ordered W<sub>0.5</sub>Mo<sub>0.5</sub>S<sub>1.5</sub>Te<sub>0.5</sub> in P3m1, #156, As replacing Te (next to 3 W), 16.7% As-doped
functional: DFT (r2SCAN)
remark: doubtful
total magnetic moment per cell: 0.377 μ_B
largest on-site spin moment: 0.086 μ_B

MnPS<sub>3</sub> (manganese thiophosphate) in C2/m, #12, Ti replacing Mn, 1 out of 6
functional: DFT (LDA)
total magnetic moment per cell: 3 μ_B
largest on-site spin moment: 4.286 μ_B